Calculated properties

r2SCAN-L run on Ta4NbW in P4/mmm finished: density of states within about 0.2 eV of the Fermi level = 1.150 states/eV per atom
PBEsol run on Sn5Ge7 in P-4m2, P substituting for Ge (site 4 of 4), 1 in 14 finished: density of states within about 0.4 eV of the Fermi level = 0.202 states/eV per atom
vdW-DF2 run on Rb2AgVSe4 (100) in Fddd, film thickness 7.4 Å (remark: doubtful: it includes the strain energy of another functional's geometry) finished: surface energy = 0.67 J/m2
HSE06 run on SrSiV2O8 in P-3, neutral vacancy on the oxygen sublattice (3-fold site), 36-atom cell, μ_i = μ_i(pure element) (remark: doubtful: it includes the strain energy of another functional's geometry) finished: defect formation energy = 3.55 eV
PBEsol+SOC run on NaMn3O6 (010) in C2/m, film thickness 4.2 Å finished: largest spin moment on one atom = 3.088 μB, largest orbital moment on one atom, in size = 0.017 μB
AM05 run on SrLa3Au4 in P4/mmm, neutral antisite strontium on the lanthanum sublattice (site 2 of 3), 32-atom cell, μ_i = μ_i(pure element) (remark: doubtful: it includes the strain energy of another functional's geometry) finished: defect formation energy = -0.23 eV
HSE06 run on Ti3Pt3Ge2Si in P-62m finished: theoretical band gap = 0.00 eV
HSE12s+SOC run on ordered CdSe0.5Te0.5 (110) in Pmc21, film thickness 11.5 Å finished: theoretical smallest direct gap = 1.889 eV
PBEsol run on MnFe3Co (010) in Imm2, film thickness 3.5 Å finished: density of states within about 0.2 eV of the Fermi level = 1.136 states/eV per atom, spin polarisation near the Fermi level = -40.62 %, largest spin moment on one atom = 3.101 μB
r²SCAN run on Pd2Si5GeP4 in P1 finished: energy of mixing from PdSi3P2 and PdGe3P2 in the P1 structure = 11.56 meV/atom
r2SCAN+D3(BJ) run on PdBr3 in C2/m, two-dimensional structure, 3 monolayers finished: mean distance to the nearest neighbour = 2.512 Å, height between the outermost atoms = 14.56 Å, mean spacing of the layers = 5.796 Å
HISS run on alpha-FeSi2 (110), film thickness 11.4 Å finished: theoretical band gap = 0.00 eV; vs observed: bulk FeSi2 (β, Cmce): band gap 0.87 eV (pseudo-direct, approximate)